Formula & Symmetry & Theory & Result \\
\hline
cubic PaNi$_{2}$ & No. 227 & PBEsol, at 300 K with vibrations & volume at 300 K with vibrations by PBEsol 14.59 Å³ per atom \\
AcCl3 & P63/m & DFT-r2SCAN & net magnetic moment 0.00 μB/atom \\